Computed values

With HSE06+SOC, we obtain for electrons in PbS3 in P21/m a thermoelectric power at 600 K and a carrier density of 1e+18 cm⁻³ of -494 μV K⁻¹, a thermoelectric power at 600 K and a carrier density of 1e+19 cm⁻³ of -308 μV K⁻¹, a thermoelectric power at 600 K and a carrier density of 1e+20 cm⁻³ of -140 μV K⁻¹ and a thermoelectric power at 600 K and a carrier density of 1e+21 cm⁻³ of -42 μV K⁻¹.